First-principles data

Task: estimate the HISS result for Co3Cu3Ta2 [Cm].
Answer: DOS near EF (about ±0.2 eV) 0.299 states/eV per atom

Q: What does PBEsol give for the (001) surface of TiNb2Si6 [C222] (6.6 Å film)?
A: The DOS near EF (about ±0.2 eV) is 0.925 states/eV per atom.

Task: estimate the r2SCAN result for CN3Nb2Ti2(110) surface [P4/mmm] (10.8 Å thick film).
Answer: DOS near EF (about ±0.2 eV) 0.395 states/eV per atom

Q: What does r2SCAN give for a thin film exposing the (100) face of Au2Sc2Zn3 (about 9 Å thick, orientation given in the ordered crystal's axes, with copper in place of the outermost gold)?
A: The DOS near EF (about ±0.2 eV) is 0.664 states/eV per atom.

Task: estimate the HSE06 result for NbNi4(001) surface [Imma] (18.3 Å thick film).
Answer: DOS near EF (about ±0.2 eV) 0.337 states/eV per atom

Q: What does LDA give for Co4Ga3Ge(110) surface [P4/mmm] (8.0 Å thick film)?
A: The DOS near EF (about ±0.2 eV) is 0.629 states/eV per atom and the max. atomic spin moment ms is 0.010 μB.

Task: estimate the mBEEF result for the (010) surface of MnFeGe [Pmmn] (3.8 Å film) (remark: doubtful).
Answer: DOS near EF (about ±0.2 eV) 0.720 states/eV per atom and spin polarization around the Fermi energy -37.77 %

Q: What does MGGAC give for InNiY2 [P4/mmm]?
A: The DOS near EF (about ±0.2 eV) is 0.533 states/eV per atom.

Task: estimate the r²SCAN+SOC result for N2TaY(010) surface [Pnma] (8.0 Å thick film).
Answer: DOS near EF (about ±0.2 eV) 0.356 states/eV per atom

Q: What does HISS+SOC give for the (110) surface of Ta3Mn [P4/mmm] (8.8 Å film)?
A: The DOS near EF (about ±0.2 eV) is 0.709 states/eV per atom.

Task: estimate the PBEsol result for GeY [I4_1/amd].
Answer: DOS near EF (about ±0.2 eV) 0.682 states/eV per atom

Q: What does HSE06 give for Br6Cs2Tc(110) surface [Fm-3m] (3.7 Å thick film)?
A: The DOS near EF (about ±0.2 eV) is 0.630 states/eV per atom.

Q: What does PBEsol give for Ni4Pd3(11-20) surface [R3m] (3.9 Å thick film)?
A: The DOS near EF (about ±0.2 eV) is 1.771 states/eV per atom, the spin polarization around the Fermi energy is -71.96 % and the max. atomic spin moment ms is 0.970 μB.

Task: estimate the HSE06 result for Sc4Y(110) surface [I4/m] (10.4 Å thick film).
Answer: DOS near EF (about ±0.2 eV) 1.364 states/eV per atom

Task: estimate the r²SCAN+rVV10 result for AsFe3(0001) surface [P6_3/mmc] (4.2 Å thick film).
Answer: DOS near EF (about ±0.2 eV) 1.044 states/eV per atom, spin polarization around the Fermi energy -68.50 % and max. atomic spin moment ms 3.018 μB

Task: estimate the r2SCAN result for B3W2(100) surface [Imm2] (6.1 Å thick film).
Answer: DOS near EF (about ±0.2 eV) 0.266 states/eV per atom